First-principles data

1. gaseous n-C6H14, name: hexane: B2GP-PLYP-D3(BJ)//ωB97X-D3(BJ) vertical ionization energy 10.73 eV, adiabatic ionization energy 9.77 eV
2. gaseous CH2=CMeCOOMe, name: methyl methacrylate: ωB97M-V//ωB97X-D3(BJ) vertical ionization energy 9.92 eV, adiabatic ionization energy 9.40 eV
3. gaseous RuO2Cl2, name: dichlorodioxoruthenium: r²SCAN-D4//ωB97X-D3(BJ) (remark: not checked against measurements; the double hybrid and the other functionals disagree) vertical ionization energy 9.89 eV
4. gaseous ZrI2, name: zirconium diiodide: CCSD(T)//ωB97X-D3(BJ) vertical ionization energy 7.34 eV
5. gaseous ReO, name: rhenium monoxide: PBE0-D3(BJ)//ωB97X-D3(BJ) (remark: a ground state's spin is unsure; lacks the spin-orbit correction) vertical ionization energy 8.24 eV
6. gaseous Si(O)H2, name: dihydridooxosilicon: CCSD(T)//ωB97X-D3(BJ) vertical ionization energy 10.95 eV
7. gaseous OCH3, name: methoxy radical: PBE0-D3(BJ)//ωB97X-D3(BJ) (remark: not checked against measurements) vertical ionization energy 10.69 eV, IE_ad (rearranged cation structure) 7.37 eV, vertical first electron affinity 1.17 eV, vertical electron detachment energy of the anion 1.49 eV
8. gaseous Hf(OMe)3, name: trimethoxohafnium: ωB97M-V//ωB97X-D3(BJ) (remark: not checked against measurements) vertical ionization energy 6.22 eV, adiabatic ionization energy 5.93 eV, vertical first electron affinity 0.28 eV, adiabatic EA 0.34 eV, vertical electron detachment energy of the anion 0.36 eV
9. gaseous InMe(nBu), name: butyl(methyl)indium: ωB97M-V//ωB97X-D3(BJ) (remark: not checked against measurements) vertical ionization energy 6.57 eV, adiabatic ionization energy 5.52 eV, vertical first electron affinity 0.78 eV, adiabatic EA 1.28 eV, vertical electron detachment energy of the anion 1.49 eV
10. gaseous GeCl2, name: germanium dichloride: r²SCAN-D4//ωB97X-D3(BJ) (remark: this method's mean absolute error is over its lab check's limit) vertical ionization energy 10.30 eV
11. gaseous Si(SiH3)Cl3, name: trichloro(silyl)silane: r²SCAN-D4//ωB97X-D3(BJ) (remark: this method's mean absolute error is over its lab check's limit) vertical ionization energy 10.23 eV
12. gaseous ZrBr, name: zirconium monobromide: r²SCAN-D4//ωB97X-D3(BJ) (remark: a ground state's spin is unsure) vertical ionization energy 6.72 eV
13. gaseous GeF2, name: difluorogermylene: r²SCAN-D4//ωB97X-D3(BJ) (remark: this method's mean absolute error is over its lab check's limit) vertical ionization energy 11.66 eV
14. gaseous SnH(OH)3, name: hydridotrihydroxotin: ωB97M-V//ωB97X-D3(BJ) (remark: not checked against measurements) vertical ionization energy 11.35 eV, adiabatic ionization energy 10.36 eV, adiabatic EA 0.59 eV, vertical electron detachment energy of the anion 2.15 eV
15. gaseous B(vinyl)3, name: trivinylborane: B2GP-PLYP-D3(BJ)//ωB97X-D3(BJ) (remark: not checked against measurements) vertical ionization energy 9.71 eV, adiabatic ionization energy 9.00 eV, vertical first electron affinity 0.36 eV, adiabatic EA 0.56 eV, vertical electron detachment energy of the anion 0.56 eV
16. gaseous GeCl(OH), name: chloro(hydroxo)germanium: CCSD(T)//ωB97X-D3(BJ) (remark: not checked against measurements) vertical ionization energy 10.67 eV, adiabatic ionization energy 10.04 eV, vertical first electron affinity 0.51 eV, adiabatic EA 0.76 eV, vertical electron detachment energy of the anion 1.00 eV